r2SCAN meta-GGA run on bismuth phosphate (I4₁/a) finished: theoretical band gap = 4.24 eV [observed: BiPO4 (phase not stated): band gap = 3.7 eV]
r2SCAN meta-GGA run on TiVMo (Pnma) finished: highest magnetic moment on any atom = 1.05 μB, magnetisation μ_0M = 0.00 T, abs((N_↑ − N_↓)/(N_↑ + N_↓)) at E_F = 0.0 %, magnetic energy difference ΔE = E_other − E_FM (lowest-energy other order) = -12 meV per magnetic atom
r2SCAN meta-GGA run on Na₂Mn(SO₄)F₂ (C2/m) finished: density = 3.13 g/cm³, energy relative to competing phases = 16 meV atom⁻¹, atomisation energy per atom = 4.38 eV atom⁻¹
HSEsol run on Cs2CuAuBr6 (I4/mmm) finished: volume = 31.5 Å3/atom
BEEF-vdW run on Mg₂CdP₂ (P-4m2) finished: density = 3.24 g/cm³
r2SCAN meta-GGA run on Ce(CO3)F (P-62m) finished: highest magnetic moment on any atom = 0.94 μB, magnetisation μ_0M = 0.16 T, magnetic energy difference ΔE = E_other − E_FM (lowest-energy other order) = 0.0 meV per magnetic atom
r2SCAN+D4 run on N2S3Cl2 (P1) finished: formation energy = 0.18 eV atom⁻¹
r2SCAN meta-GGA run on Ta₂RhIrSn₂ (Pmma) finished: volume = 17.2 Å3/atom
r2SCAN+rVV10 run on YBiV₂O₈ (I-4) finished: density = 6.02 g/cm³, energy relative to competing phases = 7 meV atom⁻¹, atomisation energy per atom = 6.04 eV atom⁻¹
r2SCAN meta-GGA run on BaMnF4 (Cmc21) finished: density = 4.69 g/cm³, energy relative to competing phases = -8 meV atom⁻¹, atomisation energy per atom = 5.01 eV atom⁻¹ [observed: density = 4.634 g/cm³ (orthorhombic, single crystal, 298 K, X-ray lattice constants)]
r2SCAN+rVV10 run on Mn₄Br₅Cl₅ (Cm) finished: volume = 24.9 Å3/atom
r2SCAN meta-GGA run on NaMgAlF₆ (P2₁) finished: net magnetization = 0.00 μ_B/atom